Calculated properties

compound  space group  system  method  remark  result
2H-molybdenum ditelluride  No. 194  Sr at the Mo position  r2SCAN+rVV10 with HSE06 band edges  not converged with the cell's size; such peaks were too low in GaN  emission peak energy for radiative electron capture in charge state 0 0.73 eV
interfacial diffusion of Ge along the Ti-terminated Cu(111)–TiN(111) coincidence boundary  -  matched at 4:3 surface cells, rotated by 30°, TiN strained by -2.4% and -2.4%  RPBE  the same calculation in r2SCAN missed its lab check; an idealized interface; may depend on the cell's width  migration activation energy E<sub>m</sub> of interstitial(cy) Ge parallel to [-101] 0.47 eV; migration activation energy E<sub>m</sub> of interstitial(cy) Ge parallel to [1-21] 0.47 eV
the reaction HCOOH* → CHOH* + O* on Ru(0001) precovered with 2.9 tmm per nm²  -  1.02 nm² cell, tmm: trimethylenemethane  rev-vdW-DF2  this method missed its lab check on clean surfaces' barriers; the barrier may be too high, as the path starts above the reactants' lowest state  barrier height from the adsorbed reactant to the transition state 1.09 eV; E<sub>TS</sub> − E(gas-phase reactant) 0.57 eV; E<sub>TS</sub>(covered) − E<sub>TS</sub>(clean), both relative to the gas phase 0.82 eV
Si<sub>2</sub>N<sub>2</sub>O (amorphous)  -  reaction Si-N + CH3OH → Si-OCH3 + H-N of one molecule with one Si-N bond, at one 1.74 Å bond picked for a low product, with the attacked Si bonded to 1 O and 3 N, and the leaving N to 3 Si at angles of 115° and 121° to the bond, at the transition state  r2SCAN+rVV10  a learned potential made the glass; the attacked bond doesn't fully break  partial charge of the attacked silicon from Bader analysis 3.14 e; Bader effective charge of the departing N atom -2.15 e; AIM charge on the oxygen atom from the reactant molecule -1.36 e; Bader charge of the transferred hydrogen 0.56 e
gaseous SiH2(PH3)⁻  -  doublet, in loosely held pieces, anion of: dihydrido(phosphine)silicon  ωB97X-D3(BJ)  -  charge on the Si atom from Hirshfeld population analysis (HPA) -0.55 e; Hirshfeld ρ<sub>s</sub>(Si) 0.82
β-Ga2O3  C2/m  Ca on Ga's site next to Fe on Ga's site, in its lowest form at each charge  DD-r2SCAN  the supercell may bias an open shell's anisotropy; not checked against measurements  lowest principal value of the force dipole tensor at defect charge q = +1, Fermi level at the top of the valence band (positive when it dilates the crystal) 8.8 eV; intermediate principal value of the force dipole tensor (elastic dipole, positive for dilation of the crystal) in the +1 charge state, E<sub>F</sub> at the valence band top 9.3 eV; elastic dipole tensor, max. principal value (q = +1, E<sub>F</sub> at VBM, > 0 for expansion) 14.3 eV
gas-phase ion-pair formation e⁻ + MnCpF → MnCp⁺ + F⁻ + e⁻  -  -  CCSD(T)//ωB97X-D3(BJ)  not checked against measurements  E<sub>th</sub> (thermochemical, 0 K) 8.94 eV
hydroxylated m-ZrO<sub>2</sub>(-111) (2.3 terminal OH, 2.3 bridging OH and 2.3 H<sub>2</sub>O per nm²)  -  reaction O-H* + InMe3 → O-InMe2* + CH4 (first ligand exchange), 1.33 nm² cell  r2SCAN+rVV10  -  transition-state interatomic distance of the H–C bond made in the reaction 1.41 angstrom; transition-state interatomic distance of the In–O bond made in the reaction 2.17 angstrom; TS bond length of the O–H bond that is cleaved 1.23 angstrom; TS bond length of the In–C bond that is cleaved 2.45 angstrom; lower-bound estimate of the transition structure's imaginary frequency 1063 cm-1
AlN(10-10) surface with every topmost Al capped by one NH<sub>2</sub> and every topmost N by one H  -  N atom (in C6H18N3Sn; bonded to 2 C and Sn; accepting an H bond from N) of the adsorbed product of the step N-H* + Sn(NMe2)4 → N-Sn(NMe2)3* + HNMe2, coverage 1.08 per nm²  PBEsol ΔSCF on r2SCAN+rVV10 geometries  not checked against measurements; the product may have lower forms  ΔE<sub>B</sub>(N 1s) vs. gas-phase Sn[N(CH3)2]4 (N bonded to 2 C and Sn) -1.60 eV
ZrSiO<sub>4</sub> (zirconium orthosilicate)  No. 141  interstitial W, in the lowest form on its migration path  HSE06  the supercell may bias an open shell's anisotropy; not checked against measurements  lowest principal value of the force dipole tensor at defect charge q = +2, Fermi level at the top of the valence band (positive when it dilates the crystal) 14.2 eV; intermediate principal value of the force dipole tensor (elastic dipole, positive for dilation of the crystal) in the +2 charge state, E<sub>F</sub> at the valence band top 14.3 eV; elastic dipole tensor, max. principal value (q = +2, E<sub>F</sub> at VBM, > 0 for expansion) 26.9 eV
uncovered (0001) surface of the hexagonal phase of La<sub>2</sub>O<sub>3</sub>  -  ordered monolayer of the carboxylic acid C19H38O2 (R-COOH → RCOO* + H*, R = octadecyl, H* on a surface anion)  optB88-vdW on rev-vdW-DF2 geometries  this kind of calculation missed its lab check; at one density or more, includes a rearrangement of the surface  optimal packing density among 2.99, 3.74 and 4.99 (lowest energy per molecule) 3.74 molecules/nm²
alpha-quartz germania  -  O monovacancy, net spin 0 μB at charge +2 and 1 μB at charge +1  r2SCAN  one charge is never the lowest (negative U); one vibration describes it poorly; such barriers missed their lab check, and real ones can be far lower  classical thermal barrier for hole capture from the 1D configuration-coordinate model, starting charge state +1 0.01 eV
amorphous In-Ga-Zn oxide (In:Ga:Zn = 5:1:6)  -  In atom (bonded to 6 O; 3.39 Å from the defect) at an O vacancy (charge 0; the missing O was bonded to 2 In and 2 Zn; nearest metals In at 1.6 Å, In at 1.9 Å, Zn at 2.3 Å, Zn at 2.7 Å and Zn at 2.9 Å)  r2SCAN  not checked against measurements; a learned potential made the glass; with the core hole its sign may differ  initial-state contribution to the In 1s binding energy shift from the average over In atoms in the defect-free film -0.26 eV; initial-state In 1s core-level binding energy shift relative to the same atom in the defect-free structure -0.05 eV
homogeneous gas-phase protolytic reaction between TiFI3 and HI producing TiI4 and HF  -  -  PBE0-D3(BJ)//ωB97X-D3(BJ)  the same calculation in ωB97M-V missed its lab check on activation energies  enthalpy of the singlet transition state relative to the separated reactants at 298 K 56.3 kJ mol⁻¹
N on C's site with added H near the interface of nitrided SiO2 on the polar faces of 4H-SiC  -  6.4 Å into the 4H-SiC from interface 1, the Si face, (0001), of 4H-SiC against nitrided SiO2  HISS  one site in one model; its depth differs with its charge; not checked against measurements  E<sub>b</sub>(H) (free-atom reference, E<sub>F</sub> = E<sub>V</sub> of 4H-SiC, positive if bound) 1.43 eV
surface reaction CH<sub>3</sub>CNC(CH)CH<sub>2</sub>* → CH<sub>2</sub>C(CH)N* + CH<sub>3</sub>C* on θ-phase CuAl<sub>2</sub>(101) (Al/Cu termination)  -  -  harmonic transition-state theory on RPBE//rev-vdW-DF2  the surface itself rearranges  log10 k<sub>fwd</sub> (s⁻¹) at 200 °C 0.4; log10 k<sub>fwd</sub> (s⁻¹) at 300 °C 2.5; log10 k<sub>fwd</sub> (s⁻¹) at 400 °C 4.0
a regular Si-Si bond with added N near the interface of SiO2 on Si0.5Ge0.5(001) strained to Si  -  1.6 Å into the Si0.5Ge0.5 from interface 1  TASK  one site in one model; the defect moves or rebonds away from this site; its rebonding leaves an atom further out short of a bond; the same calculation in HSE06 missed its lab check  ε(+1/-1) − E<sub>VBM</sub>, Si<sub>0.5</sub>Ge<sub>0.5</sub> 0.20 eV
one hydrogen atom introduced into the amorphous Ti<sub>42</sub>C<sub>17</sub>N<sub>41</sub> structure  -  in one cell, at the most stable site, with nearby atoms C 1.10, N 2.11, N 2.48 Å away, without zero-point energy  r2SCAN  not checked against measurements; a learned potential made the glass  incorporation energy per atom at the most stable site (H<sub>2</sub> gas reference) -0.54 eV
ZrN (zirconium mononitride)  No. 225  Be diffusion by exchange with a vacancy, on N's site, paired with a vacancy of N, rich limits set by the pure elements or spontaneous vacancies, ignoring other compounds  PBEsol on r2SCAN geometries  the same calculation in r2SCAN missed its lab check; diffusion in real samples may be far faster  activation energy of diffusion with equilibrium vacancies, Zr-rich 2.92 eV; activation energy of diffusion with equilibrium vacancies, N-rich 5.89 eV
amorphous In-Ga oxide (In:Ga = 2:1)  -  O atom (bonded to 1 In and 2 Ga; 3.15 Å from the defect) at an O vacancy holding one H (charge -1; as H on metal; the missing O was bonded to 2 In and 2 Ga; nearest metals In at 1.9 Å, Ga at 1.9 Å, Ga at 2.1 Å, In at 2.6 Å and Ga at 3.5 Å)  r2SCAN  not checked against measurements; a learned potential made the glass; metals trap two of the electrons, and in HSE06 such forms are almost never as stable as charge +1; without the cell's charged background, about 0.2 eV higher per unit of positive charge; with the core hole its sign may differ  initial-state contribution to the O 1s binding energy shift from the average over O atoms in the defect-free film 0.02 eV; initial-state O 1s core-level binding energy shift relative to the same atom in the defect-free structure -0.31 eV
amorphous multicomponent oxide with In, Ga and Zn cations in a mole ratio of 1:3:6  -  O atom (bonded to 4 Zn; 3.07 Å from the defect) at an O vacancy with one H 4.2 Å away (charge -1; as H on metal; the missing O was bonded to 1 Ga and 3 Zn; the metals nearest to the vacant site are Zn at 1.4 Å, Zn at 1.4 Å, Zn at 1.6 Å, Zn at 3.4 Å and Zn at 3.4 Å)  r2SCAN  such values missed their lab check; a learned potential made the glass; metals trap two of the electrons, and in HSE06 such forms are almost never as stable as charge +1; the sign means little, as η is near 1  ¹⁷O quadrupolar coupling constant C_Q 2.15 MHz; electric field gradient asymmetry parameter 0.93
α-cristobalite SiO<sub>2</sub>(101), reconstructed and bearing NH<sub>2</sub>, with 1.2 HCl nm⁻² adsorbed  -  1.63 nm² cell  RPBE//r2SCAN+rVV10  the surface is metastable, as it has a lower form  modification-induced vacuum level shift, measured against the potential deep inside the slab 1.08 eV
monoclinic HfO2  P21/c  Sc on Hf's site next to interstitial Cu, net spin 1 μB at charge -1 and 0 μB at charge -2  HSE06  one charge is never the lowest (negative U); the host also self-traps holes; such values missed their lab check  full width at half maximum of the emission band at 0 K for hole capture at charge -2 0.50 eV
vapor-phase exchange reaction [Al(N(CH<sub>3</sub>)<sub>2</sub>)3] + Si<sub>2</sub>H<sub>6</sub> → [AlH(N(CH<sub>3</sub>)<sub>2</sub>)2] + CH<sub>3</sub>N(CH<sub>3</sub>)SiH<sub>2</sub>SiH<sub>3</sub>  -  -  PW6B95-D3(BJ)//ωB97X-D3(BJ)  not checked against measurements  Δ<sub>r</sub>H(298 K) 36.7 kJ mol⁻¹